Relaxed structures from a DFT study of these cases, among others:
- dicarbonyl(cyclopentadienyl)(ethyl)ruthenium adsorbed on a full inhibitor layer of bis(dimethylamino)dimethylsilane (bound by SiMe2(NMe2)2 + H* → SiC4H12N* + C2H7N; 2.1 per nm²) on amorphous SiO2 with 4.1 OH per nm²
- the reaction O-H* + RuCpEt(CO)2 → O-RuEt(CO)2* + CpH (RuCpEt(CO)2 = dicarbonyl(cyclopentadienyl)(ethyl)ruthenium) at a full inhibitor layer of bis(dimethylamino)dimethylsilane (bound by SiMe2(NMe2)2 + H* → SiC4H12N* + C2H7N; 2.1 per nm²) on amorphous SiO2 with 4.1 OH per nm²
- the reaction [C4H12NSi]* + RuCpEt(CO)2 → [C4H12NSi]Ru(C5H5)Et(CO)* + CO (RuCpEt(CO)2 = dicarbonyl(cyclopentadienyl)(ethyl)ruthenium) at a full inhibitor layer of bis(dimethylamino)dimethylsilane (bound by SiMe2(NMe2)2 + H* → SiC4H12N* + C2H7N; 2.1 per nm²) on amorphous SiO2 with 4.1 OH per nm²
- the reaction RuCpEt(CO)2 → Ru(C5H5)Et(CO)* + CO (RuCpEt(CO)2 = dicarbonyl(cyclopentadienyl)(ethyl)ruthenium) at a full inhibitor layer of bis(dimethylamino)dimethylsilane (bound by SiMe2(NMe2)2 + H* → SiC4H12N* + C2H7N; 2.1 per nm²) on amorphous SiO2 with 4.1 OH per nm²
- the reaction O-H* + RuCpEt(CO)2 → O-Ru(C5H5)(CO)2* + C2H6 (RuCpEt(CO)2 = dicarbonyl(cyclopentadienyl)(ethyl)ruthenium) at a full inhibitor layer of bis(dimethylamino)dimethylsilane (bound by SiMe2(NMe2)2 + H* → SiC4H12N* + C2H7N; 2.1 per nm²) on amorphous SiO2 with 4.1 OH per nm²
- dicarbonyl(cyclopentadienyl)(ethyl)ruthenium adsorbed on a full inhibitor layer of bis(dimethylamino)dimethylsilane (bound by SiMe2(NMe2)2 + H* → SiC4H12N* + C2H7N; 2.1 per nm²), less one molecule per cell, on amorphous SiO2 with 4.1 OH per nm²
- the reaction O-H* + RuCpEt(CO)2 → O-Ru(C5H5)(CO)2* + C2H6 (RuCpEt(CO)2 = dicarbonyl(cyclopentadienyl)(ethyl)ruthenium) at a full inhibitor layer of bis(dimethylamino)dimethylsilane (bound by SiMe2(NMe2)2 + H* → SiC4H12N* + C2H7N; 2.1 per nm²), less one molecule per cell, on amorphous SiO2 with 4.1 OH per nm²
- the reaction O-H* + RuCpEt(CO)2 → O-RuEt(CO)2* + CpH (RuCpEt(CO)2 = dicarbonyl(cyclopentadienyl)(ethyl)ruthenium) at a full inhibitor layer of bis(dimethylamino)dimethylsilane (bound by SiMe2(NMe2)2 + H* → SiC4H12N* + C2H7N; 2.1 per nm²), less one molecule per cell, on amorphous SiO2 with 4.1 OH per nm²

They can include metastable forms and reference structures, such as a clean host or a free molecule. Learned potentials proposed many of the starting structures, and made any amorphous part.

A slab (C12H45N3O60Si32), relaxed in r2SCAN+rVV10 with the first 34 atoms held:
152
Lattice="12.0481 0 0 -0.1842 12.0409 0 0 0 27.5" pbc="T T F"
H 6.495 8.504 6
H 1.397 2.37 6.221
H 5.891 4.253 6.189
H 11.44 11.547 6.235
O 0.269 11.591 6.618
O 0.771 2.226 6.933
O 8.161 3.645 7.092
H 10.633 4.226 7.212
Si 6.606 3.958 7.436
Si 6.571 8.685 7.449
Si 0.771 0.764 7.654
O 7.192 10.182 7.743
H 2.94 4.14 7.884
Si 9.444 3.98 8.027
O 5.941 2.668 8.148
O 7.549 7.546 8.092
O 5.076 8.57 8.086
O 2.237 0.405 8.21
O 6.488 5.182 8.481
O 9.145 0.083 8.704
O 11.695 0.874 8.784
O 9.067 5.368 8.81
O 3.884 10.753 8.875
O 9.703 2.679 8.951
Si 7.654 6.183 8.968
Si 7.948 10.878 9
Si 3.326 0.06 9.347
Si 10.2 1.178 9.301
Si 4.285 9.267 9.312
O 8.806 9.659 9.647
O 2.968 8.441 9.835
O 6.863 11.426 10.101
O 5.329 9.28 10.562
O 2.308 11.819 10.685
Si 3.019 4.301 9.336
O 3.007 5.895 9.485
O 4.474 1.165 9.664
Si 5.37 2.515 9.668
O 4.392 3.749 9.99
O 1.815 3.601 10.168
O 7.309 6.462 10.52
Si 2.843 7.03 10.593
O 6.559 2.633 10.787
O 10.348 1.074 10.899
Si 9.194 9.472 11.214
O 1.407 6.805 11.315
O 10.684 9.998 11.453
O 11.747 3.247 11.557
O 4.129 7.044 11.598
Si 1.316 3.319 11.686
O 9.007 7.963 11.74
Si 7.1 11.489 11.706
Si 10.501 2.304 11.937
O 9.084 3.151 11.854
Si 4.968 8.412 11.923
O 7.983 0.855 12.013
Si 7.615 2.417 12.001
Si 7.658 7.088 11.963
Si 2.006 0.297 12.135
O 8.16 10.346 12.104
O 1.987 1.931 12.227
O 0.306 11.846 12.314
O 6.406 7.978 12.517
O 1.681 4.586 12.661
Si 11.442 10.598 12.747
O 5.858 11.371 12.731
Si 1.149 6.132 12.778
O 3.995 9.277 12.871
O 7.932 5.952 13.056
O 0.334 9.382 13.24
O 2.727 11.617 13.269
O 10.791 1.773 13.421
O 11.681 6.149 13.366
O 7.097 2.757 13.494
H 9.349 3.904 13.583
H 5.067 5.456 13.705
O 1.914 7.173 13.781
O 10.351 11.187 13.809
Si 3.366 10.293 13.968
Si 1.134 8.512 14.349
H 7.932 10.288 14.339
Si 5.949 11.334 14.391
Si 10.309 0.639 14.472
O 9.334 4.261 14.481
Si 8.548 5.682 14.535
H 4.933 3.954 14.611
C 4.787 5.034 14.674
O 8.754 0.963 14.755
H 3.722 5.229 14.816
Si 7.411 1.879 14.863
Si 11.245 6.559 14.914
O 9.648 6.827 14.911
O 2.297 9.49 14.892
O 7.135 10.355 14.875
O 4.551 10.756 14.944
O 6.221 0.79 14.971
H 5.794 8.104 15.107
H 2.112 3.637 15.321
O -0.009 7.935 15.34
O 7.414 5.603 15.664
O 11.175 0.709 15.811
H 0.714 2.689 15.859
O 11.639 5.42 15.955
Si 5.783 5.831 16.021
H 7.611 3.71 16.134
C 5.532 7.664 16.071
H 1.804 0.617 16.208
O 7.356 2.779 16.185
C 1.506 3.365 16.19
H 4.489 7.913 16.284
H 2.462 6.523 16.383
H 10.034 9.693 16.417
H 2.65 11.325 16.743
H 4.495 3.394 16.794
H 6.155 8.166 16.813
H 2.148 2.82 16.883
H 8.822 10.886 16.9
Si 0.737 4.847 16.991
C 1.775 11.927 17.001
C 9.801 10.47 17.149
N 0.608 11.069 17.133
Si 11.096 11.803 17.176
C 1.999 6.181 17.312
N 5.457 5.109 17.533
H 1.741 9.38 17.613
C 4.866 3.802 17.732
H 10.033 5.019 17.81
H 1.532 7.044 17.792
H 2.199 0.431 17.929
H 2.81 5.831 17.955
H 0.024 9.247 18.004
C 0.875 9.93 17.994
H 5.59 3.088 18.14
H 9.705 9.992 18.127
H 11.64 1.84 18.444
H 4.022 3.866 18.435
N 11.94 4.41 18.423
C 11.022 0.949 18.581
H 9.981 1.282 18.609
H 6.444 6.641 18.581
C 10.584 4.812 18.727
C 5.998 5.662 18.759
H 1.102 10.22 19.033
H 6.772 5.011 19.188
H 1.653 3.707 19.327
H 10.062 4.008 19.26
H 10.544 5.71 19.363
H 11.26 0.501 19.549
H 5.21 5.783 19.515
C 0.67 4.096 19.604
H 0.17 3.325 20.202
H 0.828 4.971 20.254

A slab (C21H55N3O62RuSi32), relaxed in r2SCAN+rVV10 with the first 34 atoms held:
174
Lattice="12.0481 0 0 -0.1842 12.0409 0 0 0 30" pbc="T T F"
H 6.495 8.504 6
H 1.397 2.37 6.221
H 5.891 4.253 6.189
H 11.44 11.547 6.236
O 0.269 11.591 6.618
O 0.771 2.226 6.933
O 8.161 3.645 7.092
H 10.633 4.226 7.212
Si 6.606 3.958 7.436
Si 6.571 8.685 7.449
Si 0.771 0.764 7.654
O 7.192 10.182 7.744
H 2.94 4.14 7.884
Si 9.444 3.98 8.027
O 5.941 2.668 8.148
O 7.549 7.546 8.092
O 5.076 8.57 8.086
O 2.237 0.405 8.21
O 6.488 5.182 8.481
O 9.145 0.083 8.704
O 11.695 0.874 8.784
O 9.067 5.368 8.81
O 3.884 10.753 8.875
O 9.703 2.679 8.951
Si 7.654 6.183 8.968
Si 7.948 10.878 9.001
Si 3.326 0.06 9.346
Si 10.2 1.178 9.301
Si 4.285 9.267 9.312
O 8.806 9.659 9.647
O 2.968 8.441 9.835
O 6.863 11.426 10.101
O 5.329 9.28 10.562
O 2.308 11.819 10.685
Si 3.013 4.292 9.337
O 3.021 5.889 9.474
O 4.479 1.16 9.663
Si 5.376 2.511 9.677
O 4.381 3.735 9.995
O 1.793 3.605 10.165
O 7.314 6.465 10.517
Si 2.848 7.022 10.581
O 6.545 2.627 10.823
O 10.334 1.082 10.907
Si 9.196 9.476 11.211
O 1.401 6.781 11.28
O 10.678 10.028 11.441
O 11.737 3.217 11.609
O 4.131 7.034 11.592
Si 1.306 3.307 11.686
O 9.02 7.967 11.738
Si 7.092 11.481 11.705
O 9.062 3.129 11.926
Si 4.965 8.408 11.91
O 7.963 0.843 12.035
Si 10.48 2.281 11.989
Si 7.662 7.098 11.956
Si 2.011 0.299 12.133
Si 7.582 2.402 12.064
O 8.16 10.343 12.107
O 2.001 1.932 12.224
O 0.307 11.86 12.319
O 6.417 8.005 12.49
O 1.685 4.574 12.657
Si 1.138 6.112 12.743
Si 11.444 10.608 12.737
O 5.841 11.334 12.714
O 3.957 9.29 12.803
O 7.927 5.972 13.056
O 0.334 9.376 13.195
O 11.669 6.124 13.332
O 2.728 11.625 13.271
O 10.773 1.736 13.48
O 7.063 2.724 13.56
H 9.208 3.908 13.642
O 1.906 7.162 13.73
O 10.375 11.168 13.835
Si 3.359 10.278 13.933
H 7.848 10.152 14.192
H 4.588 7.097 14.306
Si 1.134 8.5 14.295
Si 5.939 11.287 14.371
Si 10.255 0.598 14.518
O 9.262 4.309 14.521
Si 8.492 5.738 14.562
O 8.703 0.908 14.763
O 2.293 9.467 14.848
O 7.134 10.295 14.824
H 4.623 4.378 14.888
Si 11.249 6.536 14.877
O 9.662 6.827 14.927
O 4.546 10.693 14.926
O 6.183 0.725 14.977
Si 7.364 1.852 14.958
H 5.786 8.227 14.974
C 5.044 7.471 15.225
O -0.006 7.921 15.288
O 7.336 5.867 15.652
H 1.56 0.779 15.847
H 4.256 7.953 15.807
O 11.033 0.614 15.939
O 11.72 5.424 15.932
H 10.323 9.373 15.917
C 4.84 4.493 15.955
H 2.579 6.337 16.03
H 5.46 3.646 16.245
Si 5.778 6.072 16.183
O 7.362 2.713 16.267
H 1.733 3.241 16.286
H 2.698 11.728 16.29
H 3.892 4.462 16.49
C 1.921 0.096 16.614
H 8.945 3.94 16.647
H 9.016 10.361 16.565
C 10.03 10 16.756
N 0.785 11.055 16.827
C 2.117 6.406 17.014
Si 11.166 11.439 17.029
C 1.215 3.459 17.224
Si 0.696 5.232 17.217
H 1.785 7.435 17.156
H 0.35 2.792 17.269
H 6.974 8.236 17.306
H 2.247 9.646 17.344
H 2.113 0.677 17.53
H 9.976 9.372 17.649
C 9.216 3.997 17.696
C 1.321 10.068 17.747
O 6.939 11.185 17.685
H 10.263 1.993 17.845
H 10.075 4.687 17.788
H 2.884 6.205 17.763
N 5.869 6.528 17.847
H 11.206 7.416 17.836
C 7.189 0.273 17.862
H 0.609 9.251 17.887
H 1.898 3.206 18.036
C 6.474 7.805 18.176
C 5.385 2.152 18.342
C 9.562 2.675 18.295
Ru 7.249 2.059 18.358
H 7.473 5.277 18.375
O 4.245 2.185 18.463
H 5.728 8.533 18.526
C 8.111 4.428 18.589
H 4.73 4.975 18.667
N 11.868 5.601 18.652
H 1.552 10.494 18.738
C 11.2 6.877 18.785
C 10.893 11.978 18.801
H 10.021 0.073 19.044
C 5.181 5.924 18.958
H 7.227 7.693 18.971
H 11.63 0.829 19.1
H 10.148 6.744 19.08
H 4.387 6.575 19.355
H 11.255 11.15 19.42
H 11.677 7.519 19.541
C 9.049 2.585 19.582
H 0.269 3.85 19.711
C 8.115 3.684 19.751
H 5.87 5.725 19.796
C 11.896 4.841 19.88
H 5.952 0.344 20.047
C 6.782 1.015 20.276
H 9.312 1.864 20.341
H 10.88 4.71 20.276
H 7.639 0.373 20.49
H 7.532 3.888 20.633
H 0.442 5.338 20.66
H 5.629 2.558 21.304
C 6.411 1.822 21.508
H 7.263 2.347 21.943
H 6.029 1.154 22.287

A slab (C16H49N3O62RuSi32), relaxed in r2SCAN+rVV10 with the first 34 atoms held:
163
Lattice="12.0481 0 0 -0.1842 12.0409 0 0 0 30" pbc="T T F"
H 6.495 8.504 6
H 1.397 2.37 6.221
H 5.891 4.253 6.189
H 11.44 11.547 6.235
O 0.269 11.591 6.618
O 0.771 2.226 6.933
O 8.161 3.645 7.092
H 10.633 4.226 7.212
Si 6.606 3.958 7.436
Si 6.571 8.685 7.449
Si 0.771 0.764 7.654
O 7.192 10.182 7.744
H 2.94 4.14 7.884
Si 9.444 3.98 8.027
O 5.941 2.668 8.148
O 7.549 7.546 8.092
O 5.076 8.57 8.086
O 2.237 0.405 8.21
O 6.488 5.182 8.481
O 9.145 0.083 8.704
O 11.695 0.874 8.784
O 9.067 5.368 8.81
O 3.884 10.753 8.875
O 9.703 2.679 8.951
Si 7.654 6.183 8.968
Si 7.948 10.878 9.001
Si 3.326 0.06 9.346
Si 10.2 1.178 9.301
Si 4.285 9.267 9.312
O 8.806 9.659 9.647
O 2.968 8.441 9.835
O 6.863 11.426 10.101
O 5.329 9.28 10.562
O 2.308 11.819 10.685
Si 3.013 4.297 9.337
O 2.992 5.892 9.481
O 4.473 1.166 9.663
Si 5.37 2.516 9.669
O 4.388 3.749 9.989
O 1.81 3.597 10.174
O 7.294 6.487 10.502
Si 2.846 7.027 10.592
O 6.555 2.63 10.791
O 10.339 1.079 10.904
Si 9.201 9.491 11.213
O 1.414 6.803 11.326
O 10.679 10.04 11.472
O 11.747 3.234 11.579
O 4.142 7.028 11.583
Si 1.316 3.311 11.693
O 9.025 7.978 11.722
Si 7.091 11.487 11.706
O 9.068 3.143 11.876
Si 7.684 7.09 11.938
Si 4.986 8.392 11.917
O 7.952 0.855 12.044
Si 10.486 2.305 11.954
Si 7.593 2.422 12.025
Si 2.013 0.292 12.139
O 8.16 10.351 12.106
O 2 1.928 12.234
O 0.312 11.858 12.351
O 6.423 7.952 12.522
O 1.687 4.579 12.67
O 5.844 11.323 12.717
Si 1.151 6.123 12.785
Si 11.421 10.629 12.782
O 8.051 5.911 12.947
O 3.997 9.24 12.867
O 0.291 9.394 13.28
O 2.746 11.6 13.258
O 10.766 1.786 13.449
O 11.685 6.129 13.382
O 7.06 2.788 13.504
H 9.287 3.819 13.716
O 1.905 7.174 13.788
O 10.328 11.226 13.841
Si 3.375 10.269 13.953
H 7.914 10.257 14.316
Si 1.122 8.513 14.357
Si 5.943 11.32 14.374
Si 10.246 0.676 14.509
Si 8.544 5.705 14.475
O 9.289 4.272 14.568
O 8.703 1.036 14.793
O 6.171 0.789 14.91
Si 7.333 1.932 14.912
Si 11.252 6.544 14.925
O 9.657 6.819 14.916
O 2.3 9.478 14.881
O 7.146 10.371 14.886
O 4.561 10.708 14.937
H 5.141 3.96 14.953
H 3.916 5.196 15.259
O 7.265 5.889 15.407
O -0.006 7.923 15.361
C 4.712 4.605 15.721
H 5.027 7.848 15.785
O 11.072 0.728 15.884
H 1.622 0.724 15.967
O 11.673 5.419 15.977
O 7.222 2.858 16.181
H 10.083 9.618 16.24
H 1.679 3.253 16.336
Si 6.019 5.734 16.422
H 2.627 11.53 16.424
H 4.212 3.965 16.466
H 2.455 6.339 16.48
C 1.905 0.008 16.739
C 5.384 7.445 16.738
H 8.852 10.701 16.898
N 0.65 11.087 16.956
H 0.204 2.663 17.082
H 6.178 8.114 17.079
C 9.863 10.313 17.053
Si 11.097 11.701 17.136
C 1.044 3.345 17.223
H 8.607 4.443 17.17
Si 0.476 5.095 17.351
C 1.926 6.266 17.433
H 4.553 7.496 17.443
H 1.962 9.545 17.487
O 5 0.059 17.681
H 2.163 0.57 17.652
C 5.367 1.147 17.663
H 1.619 7.274 17.714
Ru 5.968 2.891 17.803
H 8.534 6.119 17.778
N 6.713 5.012 17.936
C 8.198 5.09 17.942
C 1.067 10.042 17.876
H 0.281 9.291 17.981
H 9.85 9.746 17.988
H 1.63 3.019 18.085
H 11.017 7.294 18.125
H 2.635 5.911 18.187
H 8.315 2.306 18.466
C 11.075 0.611 18.728
H 10.22 1.289 18.697
N 11.485 5.329 18.705
H 11.966 1.204 18.947
H 8.57 4.762 18.913
H 1.316 10.428 18.879
C 11.094 6.687 19.031
C 7.45 2.29 19.137
H 5.123 5.742 19.144
C 6.212 5.698 19.148
H 7.334 0.123 19.178
C 4.76 3.091 19.168
H 6.602 6.719 19.209
H 10.111 6.699 19.518
H 11.748 3.439 19.572
H 10.741 11.965 19.564
H 11.804 7.182 19.712
C 7.334 0.972 19.864
H 7.543 3.112 19.852
C 11.472 4.452 19.857
O 3.967 3.194 20.005
H 6.53 5.15 20.036
H 10.466 4.409 20.295
H 8.187 0.841 20.541
H 6.426 0.916 20.468
H 0.11 4.785 20.651

A slab (C20H55N3O61RuSi32), relaxed in r2SCAN+rVV10 with the first 34 atoms held:
172
Lattice="12.0481 0 0 -0.1842 12.0409 0 0 0 30" pbc="T T F"
H 6.495 8.504 6
H 1.397 2.37 6.221
H 5.891 4.253 6.189
H 11.44 11.547 6.235
O 0.269 11.591 6.618
O 0.771 2.226 6.933
O 8.161 3.645 7.092
H 10.633 4.226 7.212
Si 6.606 3.958 7.436
Si 6.571 8.685 7.449
Si 0.771 0.764 7.654
O 7.192 10.182 7.744
H 2.94 4.14 7.884
Si 9.444 3.98 8.027
O 5.941 2.668 8.148
O 7.549 7.546 8.092
O 5.076 8.57 8.086
O 2.237 0.405 8.21
O 6.488 5.182 8.481
O 9.145 0.083 8.704
O 11.695 0.874 8.784
O 9.067 5.368 8.81
O 3.884 10.753 8.875
O 9.703 2.679 8.951
Si 7.654 6.183 8.968
Si 7.948 10.878 9.001
Si 3.326 0.06 9.346
Si 10.2 1.178 9.301
Si 4.285 9.267 9.312
O 8.806 9.659 9.647
O 2.968 8.441 9.835
O 6.863 11.426 10.101
O 5.329 9.28 10.562
O 2.308 11.819 10.685
Si 2.994 4.308 9.334
O 2.971 5.9 9.503
O 4.471 1.167 9.665
Si 5.355 2.526 9.661
O 4.366 3.752 9.985
O 1.781 3.606 10.151
O 7.305 6.479 10.509
Si 2.821 7.038 10.611
O 6.538 2.664 10.773
O 10.374 1.105 10.902
Si 9.225 9.494 11.206
O 1.397 6.802 11.367
O 10.706 10.047 11.44
O 11.756 3.271 11.62
O 4.126 7.056 11.596
Si 1.322 3.327 11.682
O 9.041 7.982 11.713
Si 7.133 11.493 11.708
O 9.073 3.181 11.763
Si 10.472 2.35 11.949
Si 7.708 7.086 11.942
Si 4.995 8.403 11.923
O 7.971 0.88 11.964
Si 7.631 2.452 11.951
Si 2.032 0.315 12.133
O 8.202 10.365 12.11
O 2.024 1.945 12.197
O 0.343 11.864 12.357
O 6.432 7.945 12.519
O 1.751 4.579 12.656
Si 11.466 10.614 12.749
Si 1.198 6.108 12.842
O 5.945 11.312 12.803
O 4.04 9.274 12.892
O 8.084 5.925 12.972
H 4.935 5.6 13.231
O 0.349 9.365 13.191
O 2.808 11.651 13.235
O 10.719 1.784 13.433
O 7.105 2.758 13.449
O 11.795 6.026 13.577
H 5.301 3.981 13.815
O 1.985 7.201 13.777
O 10.402 11.196 13.838
Si 3.387 10.314 13.95
C 4.869 4.939 14.097
H 3.805 4.793 14.298
Si 1.172 8.531 14.308
Si 5.929 11.364 14.446
Si 10.26 0.634 14.475
Si 8.552 5.82 14.524
H 2.277 2.647 14.586
O 8.666 0.864 14.665
H 7.917 10.326 14.691
Si 7.401 1.873 14.802
O 9.266 4.401 14.792
O 6.14 0.855 14.935
O 9.696 6.94 14.852
O 2.283 9.558 14.867
H 0.554 2.8 14.958
Si 11.274 6.616 15.039
O 4.546 10.75 14.971
O 7.065 10.398 15.138
O 0.078 7.979 15.344
C 1.535 2.581 15.387
H 8.799 3.82 15.428
O 7.24 6.092 15.424
H 3.599 1.019 15.603
Si 5.65 5.704 15.584
H 4.997 8.074 15.577
O 10.952 0.793 15.899
H 3.613 7.022 15.87
N 1.551 1.245 15.965
H 4.493 2.992 15.953
O 7.549 2.844 16.062
H 1.76 3.375 16.113
C 4.666 7.182 16.115
O 11.575 5.663 16.303
C 2.87 0.815 16.39
H 6.798 3.555 16.38
O 10.234 9.733 16.398
H 2.696 11.782 16.574
N 5.722 4.45 16.839
H 7.126 8.116 16.795
C 9.239 10.136 16.843
Si 0.199 0.753 16.912
C 4.613 3.5 16.908
H 0.651 10.372 16.936
H 3.67 3.978 17.177
H 4.753 7.405 17.178
H 3.22 1.314 17.308
H 5.872 0.964 17.356
H 9.322 4.955 17.359
H 2.339 5.609 17.475
Ru 7.606 10.653 17.454
H 4.836 2.753 17.672
C 0.403 11.145 17.662
C 7.254 8.597 17.766
H 8.415 1.574 17.863
Si -0.055 5.892 17.895
H 9.169 7.589 17.93
H 11.622 2.925 17.965
H 0.995 8.132 17.985
H 11.291 8.293 17.994
C 6.509 0.452 18.059
H 6.808 5.73 18.104
H 1.682 4.103 18.154
C 6.052 4.951 18.178
C 1.644 5.191 18.209
C 7.859 0.769 18.312
C 11.824 1.907 18.302
H 6.295 8.549 18.293
H 11.61 10.783 18.253
H 1.251 11.264 18.342
H 9.459 3.501 18.359
C 9.529 4.598 18.367
C 0.07 7.686 18.358
C 8.339 7.891 18.571
H 5.168 5.367 18.676
H 10.934 1.552 18.83
H 6.444 4.134 18.792
N 10.821 5.051 18.817
H 4.96 10.9 18.849
C 5.941 11.349 18.821
H 0.591 1.95 19.031
H 8.741 4.971 19.03
H 7.978 6.989 19.076
H 2.009 5.494 19.194
C 8.179 11.795 19.189
H 8.761 8.53 19.352
H 0.083 7.757 19.451
C 7.102 10.911 19.53
H 9.181 11.738 19.588
C 11.049 4.787 20.22
H 7.16 10.08 20.215
H 10.99 3.712 20.438
H -0.009 5.131 20.528
H 10.307 5.298 20.85

A slab (C21H55N3O62RuSi32), relaxed in r2SCAN+rVV10 with the first 34 atoms held:
174
Lattice="12.0481 0 0 -0.1842 12.0409 0 0 0 30" pbc="T T F"
H 6.495 8.504 6
H 1.397 2.37 6.221
H 5.891 4.253 6.189
H 11.44 11.547 6.236
O 0.269 11.591 6.618
O 0.771 2.226 6.933
O 8.161 3.645 7.092
H 10.633 4.226 7.212
Si 6.606 3.958 7.436
Si 6.571 8.685 7.449
Si 0.771 0.764 7.654
O 7.192 10.182 7.744
H 2.94 4.14 7.884
Si 9.444 3.98 8.027
O 5.941 2.668 8.148
O 7.549 7.546 8.092
O 5.076 8.57 8.086
O 2.237 0.405 8.21
O 6.488 5.182 8.481
O 9.145 0.083 8.704
O 11.695 0.874 8.784
O 9.067 5.368 8.81
O 3.884 10.753 8.875
O 9.703 2.679 8.951
Si 7.654 6.183 8.968
Si 7.948 10.878 9.001
Si 3.326 0.06 9.346
Si 10.2 1.178 9.301
Si 4.285 9.267 9.312
O 8.806 9.659 9.647
O 2.968 8.441 9.835
O 6.863 11.426 10.101
O 5.329 9.28 10.562
O 2.308 11.819 10.685
Si 3.008 4.295 9.335
O 3.014 5.892 9.468
O 4.474 1.162 9.661
Si 5.366 2.515 9.667
O 4.377 3.741 9.991
O 1.795 3.611 10.172
O 7.297 6.471 10.511
Si 2.854 7.023 10.578
O 6.537 2.63 10.798
O 10.351 1.097 10.903
Si 9.191 9.469 11.213
O 1.419 6.797 11.298
O 10.681 10.001 11.442
O 11.734 3.252 11.598
O 4.14 7.035 11.582
Si 1.299 3.316 11.691
O 9.006 7.96 11.738
Si 7.101 11.488 11.706
O 9.05 3.156 11.819
Si 4.98 8.4 11.916
O 7.972 0.854 12.014
Si 10.459 2.331 11.961
Si 7.607 2.423 12.003
Si 7.667 7.068 11.957
Si 2.006 0.3 12.131
O 8.16 10.342 12.108
O 1.99 1.934 12.228
O 0.307 11.853 12.314
O 6.41 7.953 12.526
O 1.684 4.581 12.669
Si 11.452 10.595 12.728
O 5.862 11.349 12.74
Si 1.151 6.125 12.755
O 3.997 9.259 12.863
O 7.967 5.901 13.01
O 0.366 9.379 13.187
O 11.672 6.171 13.304
O 2.732 11.612 13.262
O 10.752 1.756 13.437
O 7.056 2.714 13.502
H 4.765 5.936 13.72
O 1.913 7.158 13.772
O 10.376 11.158 13.818
Si 3.36 10.279 13.95
H 5.109 4.261 14.135
Si 1.139 8.51 14.312
H 7.881 10.188 14.34
Si 5.936 11.298 14.395
Si 10.283 0.605 14.468
C 4.725 5.206 14.53
Si 8.505 5.743 14.532
O 8.715 0.887 14.734
O 9.23 4.313 14.714
Si 7.388 1.817 14.847
H 3.671 5.066 14.777
Si 11.227 6.593 14.836
O 9.642 6.885 14.81
O 2.296 9.476 14.877
O 7.103 10.304 14.897
O 4.538 10.718 14.946
O 6.18 0.755 14.991
O -0.025 7.959 15.294
H 8.823 3.763 15.41
O 7.31 5.961 15.578
O 11.086 0.678 15.855
H 1.49 3.368 15.857
O 11.636 5.452 15.872
Si 5.728 5.775 15.975
H 5.497 8.198 15.966
H 1.695 0.728 16.073
O 7.545 2.764 16.136
H 10.157 9.557 16.23
H 2.38 6.197 16.309
H 4.103 3.386 16.406
H 6.82 3.425 16.451
H 2.668 11.504 16.515
H 0.111 2.666 16.667
C 5.241 7.416 16.687
C 0.978 3.31 16.825
C 1.767 12.033 16.836
H 4.183 7.508 16.927
H 8.894 10.627 16.854
C 9.908 10.257 17.03
N 0.679 11.081 17.008
N 5.773 4.447 17.138
Si 11.11 11.672 17.13
Si 0.471 5.039 17.205
C 1.892 6.221 17.288
C 4.602 3.591 17.353
H 9.713 4.454 17.403
H 1.647 2.839 17.537
H 1.571 7.249 17.459
H 1.956 9.499 17.502
H 10.111 6.708 17.636
H 5.816 7.625 17.593
H 2.2 0.527 17.767
H 4.92 2.635 17.781
C 1.066 10.001 17.898
O 5.853 11.243 17.887
H 3.879 4.038 18.044
H 0.262 9.265 17.967
H 9.883 9.7 17.971
H 2.62 5.953 18.051
H 7.324 5.369 18.224
C 4.95 10.629 18.164
H 10.604 3.23 18.333
C 10.226 4.247 18.349
C 6.456 4.732 18.403
N 11.333 5.21 18.544
C 10.721 6.559 18.535
H 11.493 7.325 18.574
C 11.004 0.595 18.695
H 10.005 1.038 18.72
H 11.744 1.388 18.829
H 6.806 3.799 18.856
H 1.313 10.348 18.914
H 5.795 5.234 19.12
H 9.512 4.339 19.167
H 10.079 6.664 19.412
H 10.906 11.974 19.561
H 1.825 7.716 19.696
O 2.043 2.545 19.849
C 1.395 3.509 19.989
Ru 0.513 5.025 20.418
H 10.709 3.038 20.5
C 1.527 7.098 20.528
H 3.305 5.794 20.861
H 11.535 7.878 21.055
C 11.025 3.78 21.234
C 2.312 6.101 21.156
C 0.301 7.203 21.269
H 10.165 4.439 21.415
H 0.204 2.379 22.349
C 1.575 5.572 22.269
C 0.343 6.288 22.335
C 11.405 3.05 22.514
H 10.573 2.438 22.885
H 1.921 4.829 22.97
H 11.601 6.116 23.048
H 11.685 3.729 23.321
